Simulation summary

When an N vacancy with added H near the interface of Si3N4 on the polar faces of Al0.25Ga0.75N (1.4 Å into the amorphous Si3N4 from interface 2, the N face, (000-1), of Al0.25Ga0.75N against Si3N4) is calculated with TASK (remark: one site in one model; one charge is only metastable; the same calculation in HSE06 missed its lab check), the transition level above valence band of Al0.25Ga0.75N (+1/0) is 0.27 eV. We ran optB86b-vdW on r2SCAN geometries on vacancy-mediated iridium diffusion in ZrN (space group Fm-3m) (substituting for Zr, as a complex with a vacant Zr site) (remark: not checked against measurements) and found that its solute-vacancy binding energy (positive if they attract) is 0.12 eV. When a Si atom (bonded to 1 F at 1.57 Å and 3 O at 1.60 to 1.61 Å; bonded to the added F; 5.6 Å into the amorphous SiO2 from the other interface) at an O vacancy with added F (charge +1; 5.7 Å into the amorphous SiO2 from the interface) in a stack of amorphous SiO2 on amorphous InGaZnO4 is calculated with HSE06 ΔSCF (remark: atoms' shifts narrowly missed their lab check; one small model of the interface; the frozen core made Si's shifts 12% too large in test molecules), the core-level Si 2p binding-energy shift (relative to the same atom without the defect) is 0.51 eV. We ran RPBE on vacancy-assisted diffusion of substitutional nickel on titanium sites in δ-TiN (path: the lowest for long-range travel) (remark: not checked against measurements) and found that its migration barrier is 2.33 eV, its migration volume (positive if pressure raises the barrier) is 5.3 Å³, its slope of the migration barrier with tensile biaxial strain in the (001) plane (minimum over orientations) is -190 meV/%, its slope of the migration barrier with tensile biaxial strain in the (001) plane (maximum over orientations) is -101 meV/%, its slope of the migration barrier with tensile strain under uniaxial stress along [100] (minimum over orientations) is -82 meV/% and its slope of the migration barrier with tensile strain under uniaxial stress along [100] (maximum over orientations) is -10 meV/%. When a complex of strontium on the hafnium site and magnesium on the hafnium site (SrHf–MgHf) in HfZrO4 (space group Pc) (polar orthorhombic phase, alternating Hf/Zr (001) layers, charge state -1, S = 1/2, approximately C1 symmetry) is calculated with DD-PBE0 on HSE06 geometries (remark: this charge is never the stable one), the net spin on all the Hf atoms is 0.00 electrons, the net spin on all the Mg atoms is 0.00 electrons, the net spin on all the O atoms is 1.00 electrons, the net spin on all the Sr atoms is 0.01 electrons and the net spin on all the Zr atoms is -0.01 electrons. We ran ωB97M-V/SMD//B3LYP-D4 on aqueous-phase scission of the tantalum–oxygen bond in TaO(OH)2-OTaO(OH)2 (a molecular model for Ta2O5) by H3PO4 (3 additional explicit H₂O, etchant at 1 mol L⁻¹, path starting with binding of the new group at the metal center) (remark: this method missed its lab check; includes the metal's uptake of water; the metal may hold too few waters; forms with a further bridge, which can be much lower, were left out) and found that its Gibbs energy of the first intermediate relative to the separated reactants (with the bond whole and a new group other than water on the metal, 25 °C) is -125.6 kJ/mol and its Gibbs energy of the second transition state relative to the separated reactants (H transfer, 25 °C) is -91.8 kJ/mol. We ran DFT-r2SCAN on a complex of a vacancy on the calcium sublattice and lanthanum on the calcium site (VCa–LaCa) in CaF2 (space group Fm-3m) (charge -1, atom: F with 1 La at 2.30 Å and 2 Ca at 2.30 Å, 2.3 Å from the defect) and found that its Bader charge of F (ground state) is -0.81 e and its change in the Bader charge of F (from the perfect crystal) is 0.04 e. When Li and Ga co-doped wurtzite ZnO (16.7% and 16.7% of cation sites, respectively) (zero pressure, one Zn32Li8Ga8O48 SQS) is calculated with DFT-PBEsol (remark: the same calculation in HSE06 missed its lab check), the computed band gap (counting any defect levels) is 0.60 eV. We ran RPBE//r2SCAN+rVV10 on the reaction O-H* + SiMe3(NMe2) + NH3 → O-SiMe3* + HNMe2 + NH3 (first ligand exchange) on α-cristobalite SiO2(101) with single silanols (one OH per surface Si) at 4.9 per nm² (1.63 nm² slab cell) (remark: r2SCAN+rVV10 missed its lab check on barriers; the saddle covers only part of the step) and found that its activation barrier (largest rise from a minimum to a saddle) is 1.16 eV, its transition-state energy (relative to the separated reactants) is 0.90 eV and its reverse barrier (largest rise from a minimum to a saddle) is 2.11 eV. When a Ti atom (bonded to 4 O, and to 2 Si of the surface) of intact adsorbed Ti(OiPr)4 on clean C54-TiSi2(001) slab (surface coverage 0.64 nm⁻²) is calculated with RPBE ΔSCF on r2SCAN+rVV10 geometries (remark: its lab check passed, but had no case like this; the thin slab distorts; the surface is metastable, as it has a lower form; less sure for a transition metal in a compound), the core-level Ti 2p3/2 binding-energy shift (relative to the substrate's own line) is 1.85 eV. We ran optB88-vdW//rev-vdW-DF2 on atomic H adsorbed on Ru/Si-terminated CsCl-type RuSi(110) precovered with 6.2 CO per nm² (simulation cell of 0.97 nm² in the surface plane) (remark: the same calculation in rev-vdW-DF2 missed its lab check on clean surfaces) and found that its formation energy (against H2(g)) is -0.15 eV and its change in adsorption energy from the clean surface (positive if weaker) is 0.04 eV. We ran r2SCAN on r2SCAN+rVV10 geometries on a surface Cu atom (bonded to 9 Cu, and to O of the adsorbate; 0.1 Å above the adsorbate-free surface's top heavy atom; one of 3 alike) beside the adsorbed product of the step MoO2Cl2 → MoOCl2* + O* on bare Cu(111) (coverage 1.14 per nm²) (remark: not fully relaxed in its magnetic state; the product may have lower forms) and found that its Bader charge of Cu (ground state) is 0.26 e, its Bader charge of Cu (with the core hole, counting its charge) is 0.73 e and its range of the initial-state Cu 2p3/2 shifts over the like atoms (highest less lowest) is 0.10 eV. When a Ti atom (in Cl3Ti; bonded to 3 Cl, and to 2 O of the surface) of the adsorbed product of the step TiCl4 → TiCl3* + Cl* on bare β-Ga2O3(010) (coverage 0.73 per nm²) is calculated with r2SCAN ΔSCF on r2SCAN+rVV10 geometries (remark: not checked against measurements; the surface is metastable, as it has a lower form; the product may have lower forms; less sure for a transition metal in a compound), the initial-state part of the Ti 2p3/2 shift (relative to Ti bonded to 4 Cl in gaseous TiCl4) is 0.18 eV. When an F atom (bonded to C; F-C 1.36 Å; one of 2 alike) of intact adsorbed hexafluorobutadiene on clean GaN(10-10) slab (surface coverage 1.01 nm⁻²) is calculated with r2SCAN+rVV10, the height above the adsorbate-free surface's top heavy atom is 3.1 Å. We ran DFT-HSE06 on V_Si near the pseudomorphic Ge/Si(001) interface (3.4 Å into Si from interface 1, 4-fold Si-coordinated site) (remark: one site in one model; one charge is only metastable; a nearby site is lower; a lower state of another sort isn't counted; the defect moves or rebonds away from this site; this method missed its lab check) and found that its transition level above valence band of Ge (0/-1) is -0.23 eV, its transition level below conduction band of Ge (0/-1) is 0.68 eV, its transition level above valence band of Si (0/-1) is 0.73 eV, its transition level below conduction band of Si (0/-1) is 0.39 eV, its transition level above valence band of Ge (-1/-2) is -0.11 eV and its transition level below conduction band of Ge (-1/-2) is 0.56 eV. We ran transition-state theory with Eckart tunneling on CCSD(T)//ωB97X-D3(BJ) (ωB97X-V for some structures) on the ligand-exchange pathway from WH(O)F3 + SiH4 to WH2(O)F2 + SiH3F in the gas phase (remark: not checked against measurements; part of the path wasn't followed, so the barrier may be higher; its basis overbinds saddles with such heavy atoms, so the barrier is probably too low) and found that its log10 of the rate constant in cm³ molecule⁻¹ s⁻¹ (100 °C, high-pressure limit) is -23.3, its log10 of the rate constant in cm³ molecule⁻¹ s⁻¹ (200 °C, high-pressure limit) is -21.2, its log10 of the rate constant in cm³ molecule⁻¹ s⁻¹ (300 °C, high-pressure limit) is -19.8 and its log10 of the rate constant in cm³ molecule⁻¹ s⁻¹ (400 °C, high-pressure limit) is -18.8.